DFT results

Al5 As8 B1 Ga2 (Fmm2, No. 42), neutral antisite Al on the As sublattice (Al_{As}) (site 1 of 4), 32-atom supercell, elemental reference states | SevenNet-l3i5 (machine-learned potential) | E_form 2.38 eV
Sn2Ge3Se2Te3 (R3m), (11-20) surface, 6.3 Å film | HISS | theoretical energy band gap 1.07 eV
indium pyrosilicate (C2/m, No. 12), W-for-In substitution (W_{In}), 1 in every 6 substituted | r2SCAN meta-GGA | theoretical largest spacing between adjacent energy levels near the Fermi level 3.089 eV | theoretical E_gap (HOMO-LUMO) 0.288 eV
Br3 In1 Mg1(010) surface (Pnma, No. 62), 5.9 Å thick film | HSEsol | theoretical lowest direct band-gap energy E_dir 4.151 eV
Ba1 Ga2 Se4 (Cccm, No. 66), P-for-Se substitution (P_{Se}) (site 1 of 2), 1 in every 16 substituted | MACE-MPA-0 (machine-learned potential) | ΔE_sub 1.79 eV
divanadium trioxide(100) surface (C2/m, No. 12), 9.9 Å thick film | DFT (PBEsol) | average DOS within approximately ±0.2 eV of the Fermi level 0.433 states/eV per atom
E-phase TiNiSi, neutral Ti vacancy (V_{Ti}), 24-atom simulation cell | r²SCAN+rVV10 | average DOS within approximately ±0.4 eV of the Fermi level 0.627 states/eV per atom
Heusler Co2MnGa (Fm-3m), Zn substituting for Mn, 1 in 8 | rVV10 (remark: doubtful) | total magnetic moment per cell 28.7 μB
Hf1 Mo1 Si1 (P31m, No. 157) | r2SCAN meta-GGA | average DOS within approximately ±0.4 eV of the Fermi level 0.830 states/eV per atom
Cu2 Se2 Sr1 (P-3m1, No. 164) | r²SCAN+D3(BJ) | heat of formation -0.98 eV atom⁻¹
Co3 Fe3 Ni2 Pt2(110) surface (P4mm, No. 99), 3.9 Å thick film | HSE06 hybrid DFT | magnetic moment 1.80 Bohr magnetons per atom
Al2 C3 Ti4 W1 (R3m, No. 160), neutral W vacancy (V_{W}), 40-atom supercell, elemental reference states | HSE06 hybrid DFT (remark: doubtful: it includes the strain energy of another functional's geometry) | E_form 2.85 eV